According to r2SCAN, Ta substituting for Hf (8-fold site) in Hf5CuPb3 (space group P63/mcm) (10% Ta) has a N(E) within ~0.4 eV of E<sub>F</sub> of 0.652 states/eV per atom.
At the HSE06 level, Sn substituting for Al (11-fold site) in Fe5Al8 (space group I-43m) (1 in 16) (remark: doubtful: it includes the strain energy of another functional's geometry) shows an energy of substitution of 1.06 eV.
According to PBEsol, substitutional N on the S site (site 2 of 4) in monoclinic SrB<sub>2</sub>S<sub>4</sub> (space group No. 9) (substituted fraction x = 1/24) has an energy of substitution of 1.51 eV.
According to N12, substitutional Ga on the Al site (4-fold site) in rhombohedral Al<sub>4</sub>PdSi (space group No. 166) (substituted fraction x = 1/16) (remark: doubtful) has an energy of substitution of -0.03 eV.
At the SCAN+rVV10 level, substitutional Co on the Mg site in calcium titanate-type magnesium aluminum oxide (substituted fraction x = 1/6) (remark: doubtful: it includes the strain energy of another functional's geometry) shows an energy of substitution of 3.99 eV.
At the r2SCAN+rVV10 level, a neutral Ni-on-In antisite in Ni4AuIn (space group F-43m) (24-atom cell, from the pure elements) (remark: not the ground state; doubtful) shows an energy of formation of 1.24 eV.
According to r2SCAN, the (10-10) surface of HfAu2Al (space group P63/mmc) (11.4 Å film) has an E<sub>surf</sub> of 1.84 J/m².
According to PBEsol+DMFT, the (100) surface of Ti5In2Bi (space group I4/mmm) (4.2 Å film) has a theoretical bandgap energy of 0.00 eV.